With r2SCAN with spin–orbit coupling, we obtain for CsMo3Se3 (P63/m) (remark: The undoped crystal's own electrons and holes change the coefficient by 10 μV/K or more up to 10²⁰ per cm³ at 300 K, up to 10²⁰ at 600 K and up to 10²⁰ at 900 K, and the second set's often at heavier doping and lower temperature too. Those values, of which some even have their sign reversed, hang on the gap, and on giving electrons and holes the same relaxation time. r2SCAN usually makes a gap too narrow. HSE06 gives these bands a gap of 0.02 eV) a Seebeck tensor component S_aa at 300 K without doping of 8 uV/K, a Seebeck tensor component S_aa at 600 K without doping of -240 uV/K, a Seebeck tensor component S_aa at 900 K without doping of -270 uV/K, an undoped c-axis Seebeck coefficient at 300 K of -1 uV/K, an undoped c-axis Seebeck coefficient at 600 K of -2 uV/K and an undoped c-axis Seebeck coefficient at 900 K of -7 uV/K.
With HSE06 with spin–orbit coupling, we obtain for Li3YBi2 (P-3m1) a Seebeck tensor component S_aa at 300 K without doping of -31 uV/K, a Seebeck tensor component S_aa at 600 K without doping of -46 uV/K, a Seebeck tensor component S_aa at 900 K without doping of -50 uV/K, an undoped c-axis Seebeck coefficient at 300 K of 1 uV/K, an undoped c-axis Seebeck coefficient at 600 K of 14 uV/K and an undoped c-axis Seebeck coefficient at 900 K of 29 uV/K.
With HSE06 with spin–orbit coupling, we obtain for Cd₂GeP₄ (Pnma) a Seebeck tensor component S_aa at 600 K without doping of 189 uV/K, a Seebeck tensor component S_aa at 900 K without doping of 273 uV/K, a S_b (undoped, 600 K) of -898 uV/K, a S_b (undoped, 900 K) of -611 uV/K, an undoped c-axis Seebeck coefficient at 600 K of 34 uV/K and an undoped c-axis Seebeck coefficient at 900 K of -35 uV/K.
With r2SCAN with spin–orbit coupling, we obtain for Ge2SeS (P21/m) (remark: The undoped crystal's own electrons and holes change the coefficient by 10 μV/K or more up to 10¹⁸ per cm³ at 900 K, and the second set's often at heavier doping and lower temperature too. Those values hang on the gap, and on giving electrons and holes the same relaxation time. r2SCAN usually makes a gap too narrow. HSE06 gives these bands a gap of 1.52 eV) a thermopower S (undoped, T = 600 K) of -475 uV/K and a thermopower S (undoped, T = 900 K) of -332 uV/K.